When a neutral Na vacancy in Na2LiRhH6 (Fm-3m) (40-atom cell) is calculated with WC, the net μ_spin per cell is 1 μ_B and the largest single-site spin moment (m_max) is 0.139 μ_B.
We ran PBEsol+D3(BJ) on a 2D sheet of ordered GaTe0.5Se0.25S0.25 and found that its electron affinity is 4.08 eV.
When the (100) facet of NbFeNi2 (#139) (7.2 Å thick layer) is calculated with HSEsol, the N(E) within ~0.2 eV of EF is 0.430 states/eV per atom, the spin polarization ratio near the Fermi energy is 4.62 % and the largest single-site spin moment (m_max) is 3.387 μ_B.
When a Sn-on-Zr substitution (6-fold site) in Zr3AlC2 MAX phase (1 of 18 replaced) is calculated with r2SCAN+SOC, the energy of substitution is 6.01 eV.
We ran PBEsol on the (11-20) facet of SrAu2Ga2Sn (#164) (6.8 Å thick layer) and found that its surface energy is 0.73 J/m2.
When a neutral Si vacancy (next to 10 Mo) in Mo10Si5P (C2) (32-atom cell) is calculated with r2SCAN+D3(BJ)-ATM, the N(E) within ~0.4 eV of EF is 0.615 states/eV per atom.
We ran r2SCAN on NiFe2Se4 (#12) (remark: doubtful) and found that its minimum interatomic distance is 2.459 Å.
When MnAu2Sn6 (#71) is calculated with PBEsol, the bulk modulus is 69 GPa.